{"formula": "tetragonal Ca2AsH", "sg": "P4/mmm, tetragonal", "case": "neutral V_H defect, 32-atom cell, from the pure elements", "xc": "PBEsol", "E_f [eV]": 1.36}
{"formula": "orthorhombic LaAu2", "sg": "Imma, orthorhombic", "case": "neutral H_i defect, 24-atom cell, La-rich", "xc": "PET-OMat-S (machine-learned potential)", "E_f [eV]": 0.21}
{"formula": "Cu3TeS3Cl", "sg": "R3m", "case": "neutral Te vacancy, 32-atom cell, from the pure elements", "xc": "PBEsol", "E_f [eV]": 1.74}
{"formula": "rhombohedral Al2PAs", "sg": "R3m, rhombohedral", "case": "neutral V_Al defect (next to 1 As and 3 P), 28-atom cell, from the pure elements", "xc": "PBE+D3", "remark": "doubtful: it includes the strain energy of another functional's geometry", "E_f [eV]": 4.97}
{"formula": "hexagonal Ru5Pt", "sg": "P-6m2, hexagonal", "case": "neutral V_Ru defect (site 3 of 3), under +1.5% of biaxial strain in the (0001) plane, 24-atom cell, Ru-rich", "xc": "rev-vdW-DF2", "remark": "doubtful: it includes the strain energy of another functional's geometry", "E_f [eV]": 3.37}
{"formula": "rutile VO2", "sg": "P42/mnm, tetragonal", "case": "neutral Vac_V defect, 24-atom cell, O-rich", "xc": "PBEsol", "E_f [eV]": -2.58}
{"formula": "CuAu-I ordered InGaAs2", "sg": "P-4m2", "case": "neutral In vacancy, 32-atom cell, from the pure elements", "xc": "r2SCAN", "E_f [eV]": 3.62}
{"formula": "hexagonal Cs2Mg2Br3I3", "sg": "P-6m2, hexagonal", "case": "neutral V_Mg defect, 30-atom cell, from the pure elements", "xc": "PBEsol", "E_f [eV]": 5.01}